{"compound": "gaseous AlMeBr2⁺", "system": "doublet, cation of: dibromo(methyl)aluminium", "method": "ωB97X-D3(BJ)", "zero-point energy correction [eV]": 1.039, "lowest vibrational frequency in the harmonic approximation [cm^-1]": 28, "largest harmonic wavenumber [cm^-1]": 3163}
{"compound": "Mo(110) with adsorbed CH₃NCH₂", "method": "r²SCAN+rVV10//rev-vdW-DF2", "remark": "the same calculation in rev-vdW-DF2 missed its lab check", "adsorption energy (negative values indicate binding) [eV]": -2.92, "E_form (ref. CH₄(g), NH₃(g), H₂(g)) [eV]": 0.57}